First-principles data

hexagonal SrPdAs (space group No. 194), cadmium at the palladium position (Cd_Pd), site fraction 1/8 | HSE12s | electronic DOS in a window of about ±0.4 eV centered on the Fermi energy: 0.248 states/eV per atom
orthorhombic MgMnHfSe₄ (space group No. 74), bismuth at the manganese position (Bi_Mn), site fraction 1/4 | r2SCAN+rVV10 (remark: doubtful: the moment doesn't fit the electron count, so bands are partly filled on this k-mesh) | net magnetic moment of the simulation cell (spin only): 5.335 μB | max. atomic spin moment ms: 4.514 μB
monoclinic Hf₂Ni₂BiSb (space group No. 12) | rVV10 | volume per atom: 22 Å³ per atom
Hf2Si (space group I4/mcm), Ni substituting for Hf, 6.25% Ni | mBEEF | electronic DOS in a window of about ±0.4 eV centered on the Fermi energy: 0.586 states/eV per atom
tetragonal MgAg₂SnSe₄ (space group No. 121) | MACE-MPA-0 (machine-learned potential) | GH: 11.10 GPa | aggregate Young's modulus Y (VRH): 30.50 GPa | C11: 47.26 GPa | C12: 36.69 GPa | C13: 35.55 GPa | C33: 51.10 GPa
tetragonal Zr₂Ni₂Sn (space group No. 136), (100)-oriented surface, 7.0 Å slab | PET-OMat-S (machine-learned potential) | surface energy σ: 1.6 J m⁻²
Pd20Te7 (space group R-3), N substituting for Te (12-fold site), 1 in 7 | PET-MAD-S 1.6 (machine-learned potential) | substitution energy E_sub: 4.4 eV
rhombohedral Sc₄Ir₂Au (space group No. 166), hafnium at the scandium position (Hf_Sc) (11-fold site), site fraction 1/16 | DFT (r2SCAN) | electronic DOS in a window of about ±0.4 eV centered on the Fermi energy: 0.499 states/eV per atom